First-principles data

r²SCAN predicts that Ga<sub>4</sub>AlIn<sub>3</sub>As<sub>6</sub>Sb<sub>2</sub> (Cm, monoclinic) (remark: doubtful: the gap is so narrow that the bands may be inverted) has a directionally averaged hole effective mass (harmonic mean) of 0.175 m_0. GGA-PBEsol gives Ge<sub>N</sub> (5-fold site) in Rb<sub>2</sub>N<sub>3</sub>I (P4/mbm, tetragonal) (1/12 substitution) a ΔE<sub>sub</sub> of 2.61 eV. MACE-MPA-0 (machine-learned potential) predicts that V<sub>6</sub>Pd<sub>3</sub>Ni<sub>2</sub>Ag (C2/m, monoclinic) has a compression modulus of 185 GPa. HSEsol gives ZrTi<sub>2</sub>Mn (110) (P4/mmm, tetragonal) (6.4 Å thick film) (remark: doubtful: it includes the strain energy of another functional's geometry) a surface energy per unit area of 2.28 J m⁻². r²SCAN gives Hg<sub>In</sub> in Ti<sub>2</sub>MnIn (P4/mmm, tetragonal) (1/8 substitution) a unit-cell parameter a of 3.069 Å, a c lattice constant of 6.753 Å, a mean dopant-site bond length (CN = 12) of 2.978 Å and a relative change in volume per atom of -0.158 %. r²SCAN predicts that neutral In<sub>Sb</sub> (site 2 of 2) in ordered InAs<sub>0.25</sub>Sb<sub>0.75</sub> (I-42m, tetragonal) (32-atom supercell) has a theoretical highest occupied to lowest unoccupied eigenvalue gap of 0.000 eV. LDA predicts that Ir<sub>2</sub>Cu<sub>2</sub>S<sub>5</sub>O (P1, triclinic) has a theoretical band-gap energy of 0.00 eV. GGA-PBEsol gives Mn3Si2 (R-3m) a density of electronic states g(E) within roughly 0.4 eV on either side of the Fermi level of 0.965 states/eV per atom, a degree of spin polarisation around E<sub>F</sub> of 36.11 % and a largest single-site spin moment (m<sub>max</sub>) of 0.967 μB. r2SCAN+rVV10 predicts that Nb<sub>2</sub>Ni<sub>7</sub> (C2/m, monoclinic) has a density of electronic states g(E) within roughly 0.2 eV on either side of the Fermi level of 0.724 states/eV per atom. HSE predicts that ordered Cd<sub>0.5</sub>Hg<sub>0.5</sub>Te (001) (Pnma, orthorhombic) (18.0 Å thick film) has a theoretical E<sub>g</sub>^dir of 1.520 eV. optB88-vdW predicts that the (110) surface of La3Zn2Al (P4/mmm) (7.8 Å film) (remark: doubtful) has a density of electronic states g(E) within roughly 0.2 eV on either side of the Fermi level of 0.899 states/eV per atom. r²SCAN predicts that the (110) surface of K2MnH6 (Fm-3m) (11.4 Å film) has a valence band maximum below the vacuum level of 6.00 eV.